Computed values

amorphous InGaZnO4 cooled from the melt at 3 K/ps, In atom (bonded to 5 O; 3.74 Å from the defect) at interstitial H (charge -1; as H on metal; nearest metals In at 1.7 Å, Zn at 2.5 Å, Ga at 2.7 Å, Ga at 2.7 Å and Ga at 3.6 Å)
functional: HSE06 on r²SCAN geometries
remark: such values missed their lab check, which had only other elements; a learned potential made the glass; usually not the lowest form at this charge; includes a lasting rearrangement of the glass
¹¹⁵In quadrupolar coupling constant C_Q: 315 MHz